When a wurtzite AlN(0001) film sandwiched between two Rh(001) electrodes under short-circuit boundary conditions (8 cation monolayers numbered in the direction of the polarization, single-domain state, abrupt contacts to face-centred cubic Rh strained onto the film) is calculated with r²SCAN+rVV10 (remark: not checked against measurements), the polar cation–anion off-centring along the film normal in cation layer 7 is 0.59 Å and the polar cation–anion off-centring along the film normal in cation layer 8 is 0.64 Å.

We ran r²SCAN+rVV10 on one N2 molecule in organosilicate glass (SiCOH) with 25% of its bridges as Si-CH2-Si (Si32C16O48H32 model) (TS structure at the bottleneck window of one cell, a ring made up of 8 Si, 2 C and 6 O, centered 1.65 Å from the nearest atom of the guest-free glass, shortest contact r(N···H) = 2.45 Å) (remark: the glass is a bond-switching model) and found that its highest harmonic frequency from the guest-only partial Hessian is 2490 1/cm, its 2nd highest guest harmonic frequency in the frozen-host approximation is 250 1/cm, its harmonic vibrational frequency of the guest's 3rd highest mode with the glass atoms frozen is 230 1/cm, its harmonic vibrational frequency of the guest's 4th highest mode with the glass atoms frozen is 120 1/cm and its harmonic vibrational frequency of the guest's 5th highest mode with the glass atoms frozen is 100 1/cm.

When polar orthorhombic (Pca21) Hf0.5Zr0.5O2 with Ge on 6.25% of the cation sites and Ti on 6.25% of the cation sites (stress-free, one quasi-random Hf14Zr14Ge2Ti2O64 cell, single domain, axis 1 the long one and 3 along the polarization as counted from fluorite) is calculated with r²SCAN+rVV10 (remark: not checked against measurements), the C44 is 82 GPa, the C55 is 58 GPa and the C66 is 107 GPa.

When Ru_i in m-hafnium oxide (net magnetization 2 μB (q = +2), 1 μB (q = +1)) is calculated with DFT-HSE06 (remark: the spin is unsure; the host also self-traps holes; such barriers missed their lab check, and real ones can be far lower), the classical h⁺ capture barrier (CCD curve crossing, q_initial = +1) is 0.99 eV and the Marcus barrier for valence-band hole capture by the +1 charge state is 0.98 eV.

When a surface Rh atom (bonded to 9 Rh, and to W of the adsorbate; level with the adsorbate-free surface's top heavy atom) beside reacted WCl6 (split into Cl5W (on Rh) and Cl (on Rh)) on adsorbate-free Rh(111) (areal coverage of 1.01 per square nanometer) is calculated with PBEsol ΔSCF on r²SCAN+rVV10 geometries (remark: its lab check passed, but had no case like this; other products may be lower), the Rh 3d5/2 binding energy (referenced to the Fermi level, calibrated to one measured line) is 307.19 eV and the Rh 3d5/2 chemical shift referenced to the substrate's own Rh 3d5/2 line is -0.03 eV.

We ran DFT-PBEsol on a 6-atom Ru cluster on bare ZrN(100) (unreacted with the surface) (remark: the same calculation in r2SCAN+rVV10 missed its lab check; the flat form isn't level) and found that its energy of the heaped or upright form less the flat-lying form is -1.07 eV.

When the gas-phase reaction CoCp(CO) + Si(OH)(CH3)(OSiH3)2 → CoH(OSi(CH3)(OSiH3)2)Cp(CO) (second reactant: a molecular model of a silanol beside a methyl; surface modeled: a low-k organosilicate) is calculated with ωB97X-D3(BJ), the ΔS_rxn at 298 K and 1 bar is -225.4 J/(mol K) and the ΣZPE(products) − ΣZPE(reactants) is 4.5 kJ mol⁻¹.

We ran CCSD(T)//ωB97X-D3(BJ) on the gas-phase dissociative ionization e⁻ + EtOH → CH2CH2OH⁺ (rearranged) + H + 2 e⁻ (parent molecule: ethanol) and found that its thermochemical threshold at 0 K is 10.74 eV.

When the gas-phase dissociation Si2H3⁻ → SiH2 + SiH⁻ (parent molecule: disilenyl radical) is calculated with ωB97M-V//ωB97X-D3(BJ) (remark: not checked against measurements), the ΔE_diss(0 K) is 3.29 eV.

We ran HSE06 on r²SCAN geometries on a Zn atom (bonded to 5 O; to 4 O without the defect; 2.54 Å from the defect) at interstitial H (charge -1; as a hydroxyl; nearest metals Zn at 2.5 Å, Zn at 2.5 Å, Ga at 2.7 Å, In at 2.9 Å and Ga at 3.0 Å) in amorphous form of InGaZnO4 (remark: such values missed their lab check; a learned potential made the glass; it may ionize in a larger cell; metals trap two of the electrons, and in HSE06 such forms are almost never as stable as charge +1) and found that its zinc-67 quadrupolar coupling C_Q is -25.3 MHz.

We ran rev-vdW-DF2 on the surface step SiO(ads) → O(ads) + Si(ads) on Mo3Si(110) with Si termination (remark: this method missed its lab check) and found that its activation energy from the adsorbed reactant is 0.72 eV and its transition-state energy referenced to the vapour-phase reactant is -1.97 eV.

When interstitial O in amorphous In-Zn oxide (In:Zn = 2:1) (at a site where it rests at charge 0 as a peroxide ion, with O bonded to Zn at 2.02 Å, In at 2.31 Å, and O bonded to In at 2.12 Å, Zn at 2.15 Å, Zn at 2.16 Å) is calculated with HSE06 (relaxed in HSE06) (remark: a learned potential made the glass; not checked against measurements, and a related check on crystals missed; one site in one model), the (0/-2) defect level above the top of the valence band is 1.38 eV.